{"formula": "hexagonal Hf9Mo4Si", "sg": "P6_3/mmc, hexagonal", "xc": "r2SCAN", "remark": "metallic, and in good metals electrons carry most of the heat", "bulk over shear modulus": 2.30, "longitudinal sound speed [km/s]": 4.36, "transverse sound speed [km/s]": 2.29, "mean sound speed [km/s]": 2.56, "Debye temperature [K]": 281, "minimum lattice thermal conductivity [W/(m K)]": 0.68}
{"formula": "K2Na3H5", "sg": "C2/m", "xc": "r2SCAN", "mean Bader charge (K) [e]": 0.78, "mean Bader charge (Na) [e]": 0.82, "mean Bader charge (H) [e]": -0.81}
{"formula": "Sn3O2F2", "sg": "Pnma", "xc": "r2SCAN+rVV10", "mean Bader charge (Sn) [e]": 1.43, "mean Bader charge (O) [e]": -1.33, "mean Bader charge (F) [e]": -0.82}
{"formula": "monoclinic Y2ScNi2", "sg": "C2/m, monoclinic", "xc": "r2SCAN", "mean Bader charge (Y) [e]": 1.34, "mean Bader charge (Sc) [e]": 1.24, "mean Bader charge (Ni) [e]": -1.96}
{"formula": "Ba2AuZn", "sg": "R3m", "xc": "r2SCAN+rVV10", "remark": "metallic, and in good metals electrons carry most of the heat", "bulk over shear modulus": 3.26, "longitudinal sound speed [km/s]": 2.09, "transverse sound speed [km/s]": 0.97, "mean sound speed [km/s]": 1.10, "Debye temperature [K]": 96, "minimum lattice thermal conductivity [W/(m K)]": 0.20}
{"formula": "triclinic C26H26N2O3S", "sg": "P1, triclinic", "xc": "HSE06", "calculated least direct gap [eV]": 2.30, "calculated band gap with spin-orbit coupling [eV]": 2.25}
{"formula": "orthorhombic Sr2PtAgAl4", "sg": "Amm2, orthorhombic", "xc": "r2SCAN", "colour CIELAB (L*)": 73, "colour CIELAB (a*)": 4, "colour CIELAB (b*)": -2, "colour CIELAB (C*)": 4}
{"formula": "Y2Ag15Zn2", "sg": "R-3m", "xc": "r2SCAN", "resistivity times mean free path along worst axis [×10⁻¹⁶ Ω m²]": 15.4}
{"formula": "cubic TlCu3Co4O12", "sg": "Im-3, cubic", "xc": "r2SCAN+U", "net magnetic moment [μB/atom]": 0.00}
{"formula": "tetragonal CrCoRh2", "sg": "I4/mmm, tetragonal", "xc": "r2SCAN", "quadrupole coupling size (Co) [MHz]": 20.2, "highest NQR line (Co) [MHz]": 4.33, "field gradient Vzz (Rh) [×10²¹ V/m²]": 5.19, "field gradient's asymmetry (Rh)": 0.00}
{"formula": "rhombohedral HfH2Se", "sg": "R3m, rhombohedral", "xc": "r2SCAN + SOC", "valence spin splitting [meV]": 93, "conduction spin splitting [meV]": 150}
{"formula": "La14Co3Au6", "sg": "P3m1", "xc": "r2SCAN", "net magnetic moment [μB/atom]": 0.01}
{"formula": "tetragonal Cs2PuBr5Cl", "sg": "I4mm, tetragonal", "xc": "r2SCAN+rVV10", "nearest neighbours (Pu–Cl) [Å]": 2.59, "nearest neighbours (Pu–Br) [Å]": 2.75, "nearest neighbours (Cs–Br) [Å]": 3.84}
{"formula": "monoclinic InGaF4", "sg": "C2/c, monoclinic", "xc": "r2SCAN+rVV10", "hole density of states mass [m_e]": 2.4, "effective density of valence states at 300 K [per cm³]": 9e+19, "distance to the next valence band [eV]": 1.26}
{"formula": "tetragonal Fe2RhPd", "sg": "P4/mmm, tetragonal", "xc": "r2SCAN", "absorption of a small sphere in water (400 to 700 nm) [μm²/μm³]": 11, "absorption of a small sphere in water (700 to 1350 nm) [μm²/μm³]": 5.7}
{"formula": "orthorhombic NiSi2 (nickel disilicide)", "sg": "Cmce, orthorhombic", "xc": "r2SCAN", "wavelength (dip in reflectance) [nm]": 580, "reflectance (dip in reflectance) [%]": 47}